r²SCAN+rVV10 predicts that AgHg$_{2}$InS$_{4}$ (I$\bar{4}$2m, tetragonal) has a ∂E$_{g}$/∂p of 20.1 meV/GPa, a computed band-gap deformation potential dE_g/d ln V of -1.26 eV, a computed hydrostatic deformation potential of the lowest direct gap (dE/d ln V) of -1.26 eV and a bulk modulus of 62.4 GPa.
r²SCAN+rVV10 predicts that SrLaPS (R3m, rhombohedral) has a ∂E$_{g}$/∂p of -39.6 meV/GPa, a computed band-gap deformation potential dE_g/d ln V of 2.46 eV, a computed hydrostatic deformation potential of the lowest direct gap (dE/d ln V) of 2.60 eV and a bulk modulus of 62.1 GPa.
r2SCAN predicts that La$_{2}$AlN$_{3}$ (C2/c, monoclinic) has a ∂E$_{g}$/∂p of -1.4 meV/GPa, a computed band-gap deformation potential dE_g/d ln V of 0.18 eV, a computed hydrostatic deformation potential of the lowest direct gap (dE/d ln V) of 0.16 eV and a bulk modulus of 131 GPa.
r²SCAN+rVV10 gives bismuth aluminum telluride (BiAl2Te4) (P4/nnc, No. 126) a ∂E$_{g}$/∂p of -101 meV/GPa, a computed band-gap deformation potential dE_g/d ln V of 2.11 eV, a computed hydrostatic deformation potential of the lowest direct gap (dE/d ln V) of 1.94 eV and a bulk modulus of 21.0 GPa.
r2SCAN gives Sc$_{3}$Au$_{3}$Sb$_{4}$ (I$\bar{4}$3d, cubic) a ∂E$_{g}$/∂p of -1.7 meV/GPa, a computed band-gap deformation potential dE_g/d ln V of 0.15 eV, a computed hydrostatic deformation potential of the lowest direct gap (dE/d ln V) of -1.18 eV and a bulk modulus of 90.4 GPa.
r²SCAN+rVV10 gives C$_{11}$H$_{6}$AgNO$_{4}$ (P$\bar{1}$, triclinic) a ∂E$_{g}$/∂p of -90.5 meV/GPa, a computed band-gap deformation potential dE_g/d ln V of 1.61 eV, a computed hydrostatic deformation potential of the lowest direct gap (dE/d ln V) of 0.74 eV and a bulk modulus of 17.7 GPa.
r²SCAN+rVV10 predicts that Ca$_{2}$CuO$_{2}$Br$_{2}$ (I4/mmm, tetragonal) has a ∂E$_{g}$/∂p of 3.3 meV/GPa, a computed band-gap deformation potential dE_g/d ln V of -0.09 eV, a computed hydrostatic deformation potential of the lowest direct gap (dE/d ln V) of 0.37 eV, a logarithmic derivative of the magnetic moment with respect to volume of 0.06 and a bulk modulus of 28.4 GPa.
r2SCAN predicts that BaScIrO$_{6}$ (P312, trigonal) has a ∂E$_{g}$/∂p of -4.0 meV/GPa, a computed band-gap deformation potential dE_g/d ln V of 0.32 eV, a computed hydrostatic deformation potential of the lowest direct gap (dE/d ln V) of 0.43 eV, a logarithmic derivative of the magnetic moment with respect to volume of 0.05 and a bulk modulus of 79.2 GPa.
r2SCAN gives Ca2MgRhO6 (C2/m) a ∂E$_{g}$/∂p of -10.3 meV/GPa, a computed band-gap deformation potential dE_g/d ln V of 1.45 eV, a computed hydrostatic deformation potential of the lowest direct gap (dE/d ln V) of 1.08 eV, a logarithmic derivative of the magnetic moment with respect to volume of 0.23 and a bulk modulus of 142 GPa.
r2SCAN predicts that Bi$_{25}$O$_{38}$ (P1, triclinic) has a ∂E$_{g}$/∂p of -15.6 meV/GPa, a computed band-gap deformation potential dE_g/d ln V of 0.63 eV and a bulk modulus of 40.4 GPa.
r²SCAN+rVV10 gives C$_{7}$H$_{5}$N$_{4}$Tl (C2/c, monoclinic) a ∂E$_{g}$/∂p of -160 meV/GPa, a computed band-gap deformation potential dE_g/d ln V of 2.66 eV, a computed hydrostatic deformation potential of the lowest direct gap (dE/d ln V) of 1.79 eV and a bulk modulus of 16.7 GPa.
r2SCAN predicts that Sr$_{3}$Sn$_{2}$O$_{7}$ (Cmcm, orthorhombic) has a ∂E$_{g}$/∂p of 72.3 meV/GPa, a computed band-gap deformation potential dE_g/d ln V of -9.99 eV, a computed hydrostatic deformation potential of the lowest direct gap (dE/d ln V) of -10.3 eV and a bulk modulus of 138 GPa.
r2SCAN predicts that AgCuAl$_{2}$O$_{4}$ (P$\bar{6}$m2, hexagonal) has a ∂E$_{g}$/∂p of 24.0 meV/GPa, a computed band-gap deformation potential dE_g/d ln V of -4.23 eV, a computed hydrostatic deformation potential of the lowest direct gap (dE/d ln V) of -5.34 eV and a bulk modulus of 176 GPa.
r²SCAN+U predicts that 2H-AgFeO2 (P63/mmc) has a ∂E$_{g}$/∂p of -3.0 meV/GPa, a computed band-gap deformation potential dE_g/d ln V of 0.42 eV, a computed hydrostatic deformation potential of the lowest direct gap (dE/d ln V) of 0.62 eV, a logarithmic derivative of the magnetic moment with respect to volume of 0.07 and a bulk modulus of 143 GPa.
r²SCAN+rVV10 predicts that tetradymite (Bi$_{14}$Te$_{13}$S$_{8}$) (R$\bar{3}$, rhombohedral) has a ∂E$_{g}$/∂p of -148 meV/GPa, a computed band-gap deformation potential dE_g/d ln V of 3.90 eV, a computed hydrostatic deformation potential of the lowest direct gap (dE/d ln V) of 3.90 eV and a bulk modulus of 26.3 GPa.
r²SCAN+rVV10 gives chalcopyrite ZnGeSb$_{2}$ a ∂E$_{g}$/∂p of 105 meV/GPa, a computed band-gap deformation potential dE_g/d ln V of -5.83 eV, a computed hydrostatic deformation potential of the lowest direct gap (dE/d ln V) of -5.83 eV and a bulk modulus of 55.5 GPa.